* tetragonal In2Ni (space group I4/mcm): SevenNet-l3i5 (machine-learned potential) bulk modulus 82 GPa
* monoclinic AlGaInN3 (space group Cm): PET-OMat-S (machine-learned potential) (remark: without LO-TO splitting) top optical phonon 677 cm-1
* CrB-type CaSi (space group Cmcm), neutral N(i), 32-atom host supercell: PBE density of states within about 0.4 eV of the Fermi level 0.352 states/eV per atom
* willemite-II Si3N4 (space group I-43d): PBEsol bulk modulus 261 GPa; vs observed: Si3N4 (β, P63/m): bulk modulus 236 GPa
* Ca3CTe (space group Pm-3m), Bi substituting for Te, 1 in 7: MACE-MPA-0 (machine-learned potential) substitution energy 0.3 eV
* (11-20) CuPt-ordered In0.5Ga0.5Sb surface, slab thickness = 6.8 Å: PBE electron affinity 4.4 eV
* hexagonal Ge3Hf3N8 (space group P-6), Bi(Ge), substitution level 1/6: r2SCAN (remark: doubtful) net spin moment of the cell 0.333 μB, largest spin moment on one atom 0.077 μB
* CrTiSb2, (10-10)-oriented slab, approximately 14 Å thick: r2SCAN (remark: doubtful) density of states within about 0.2 eV of the Fermi level 0.439 states/eV per atom, spin polarisation near the Fermi level -24.01 %, largest spin moment on one atom 3.194 μB
* Ba3Pd6P3Sb2As (space group Cm): PET-OMAD-S (machine-learned potential) bulk modulus 57 GPa
* Ag (space group R-3m), (11-20) surface, 7.2 Å film: SCC-DFTB (tight binding) surface energy 1.2 J/m2; vs observed: Ag (Fm-3m): mean surface energy 1.12 J/m² (solid at melting point)
* (010) monoclinic HfO2 surface (space group P2_1/c), slab thickness = 7.8 Å: PW91 (remark: doubtful: the cell's symmetry or starting geometry may have kept it from a lower structure) electron affinity 2.0 eV; vs observed: HfO2 (phase not stated): electron affinity 2.7 eV
* triclinic AgCuLiTeS3I (space group P1): r2SCAN (remark: doubtful: it includes the strain energy of another functional's geometry) energy of mixing from Li2CuTeS3I and CuAg2TeS3I in the Cm structure 2.238 meV/atom
* B2 AuZn (space group Pm-3m), (110) surface, 13.5 Å film: WC (remark: doubtful: it includes the strain energy of another functional's geometry) surface energy 1.2 J/m2
* Al3P2As (space group P3m1), (11-20) surface, 9.8 Å film: PBE+D3(BJ) electron affinity 4.7 eV
* (110) thortveitite-type Sc2Si2O7 surface, slab thickness = 5.1 Å: PBE (remark: doubtful: it includes the strain energy of another functional's geometry) surface energy 0.9 J/m2
* orthorhombic HgCdMgTe3 (space group Imm2): r2SCAN volume 35 Å³/atom
* wurtzite AlN (space group P63mc), (10-10) surface, 8.1 Å film: PBEsol ionization energy 5.7 eV; vs observed: AlN (P63mc): ionisation energy 9.5 eV (air-exposed epitaxial film, unchanged after sputter and anneal, synchrotron ARUPS)
* monoclinic Bi3Pb2Sr2Cl3 (space group Cm): LDA (remark: doubtful: it includes the strain energy of another functional's geometry) energy of formation -1.1 eV/atom
* rhombohedral ordered RuGe0.25Si0.75 (space group R3), B(Si), substitution level 1/12: MACE-MPA-0 (machine-learned potential) substitution energy 1.8 eV
* rhombohedral ordered Ga0.5Al1.5O3 (space group R3): vdW-DF-cx volume 9 Å³/atom
* (001) orthorhombic Mo2WSi6 surface (space group C222), slab thickness = 13.1 Å: LDA calculated band gap 0.0 eV
* tetragonal GaIn2AlAs4 (space group P-42m), Ge(In), substitution level 1/8: MS2 calculated widest gap near the Fermi level 0.491 eV, calculated gap between filled and empty levels 0.000 eV
* hexagonal GeSb4Te7 (space group P-3m1), Bi substituting for Sb (site 1 of 2), 1 in 16: PET-OMAD-S (machine-learned potential) (remark: doubtful: it includes the strain energy of another functional's geometry) substitution energy -0.2 eV
* CaFe2P2 (space group I4/mmm): vdW-DF (remark: doubtful: it includes the strain energy of another functional's geometry) energy of formation -0.8 eV/atom